Computed values

LaRhIr2B2 in Cmmm
functional: r2SCAN
states at Fermi level with spin-orbit coupling: 0.37 per eV per atom
cohesive energy with spin-orbit coupling: 6.42 eV/atom

SrPd2InSn in P4/nmm
functional: r2SCAN
states at Fermi level with spin-orbit coupling: 0.55 per eV per atom